Computed values

| Compound | Space group | System | Theory | Remark | Result |
|---|---|---|---|---|---|
| SnGeAs2 | I-42d, no. 122 | - | DFT-PBEsol | - | lowest optical-branch frequency at the BZ center (negative for an imaginary mode) 31.79 cm-1 |
| Cr5Fe | Cmmm, no. 65 | - | DFT-PBEsol | doubtful: two programs disagree under PBEsol | D(E) averaged from about 0.2 eV below to about 0.2 eV above EF 1.018 states/eV per atom; max. atomic spin moment ms 1.376 μ_B |
| Ta5AgIn4 | P4/mmm | at 16 GPa | DFT-r2SCAN | - | D(E) averaged from about 0.2 eV below to about 0.2 eV above EF 0.483 states/eV per atom |
| Ca2MgMoO6 | C2/m, no. 12 | - | DFT-HSE06 | - | computed direct gap Eg,dir 3.745 eV; median optical excitation energy 8.918 eV |
| RuCu4Al5 | C2/m, no. 12 | - | DFT-PBEsol | - | lowest optical-branch frequency at the BZ center (negative for an imaginary mode) 77.04 cm-1 |
| TiZn2Al5 | C2/m, no. 12 | - | HSEsol | - | V/N 15.7 A^3/atom |
| InAl4N2P3 | R3m, no. 160 | +2% biaxial strain in the (0001) plane | SevenNet-0+D3(BJ) (machine-learned potential) | - | V/N 17.4 A^3/atom |
| CN2OSe2 | P212121 | at 4 GPa | sX-LDA | - | computed direct gap Eg,dir 1.229 eV |